Simulation summary

We ran DFT-r2SCAN on Ca2Mg(BO3)2 (C2/m) and found that its electronic dielectric constant is 3.04, its ε$_{0}$ − ε$_{∞}$ is 10.1, its index of refraction (n) is 1.74, its linear birefringence is 0.085, its R (below E$_{g}$) is 0.074 and its electronic polarizability is 11.0 Å³ per formula unit.

When Ca3P3N7 (P2/c) is calculated with DFT-r2SCAN, the electronic dielectric constant is 4.34, the ε$_{0}$ − ε$_{∞}$ is 13.0, the index of refraction (n) is 2.08, the linear birefringence is 0.084, the R (below E$_{g}$) is 0.123 and the electronic polarizability is 20.2 Å³ per formula unit.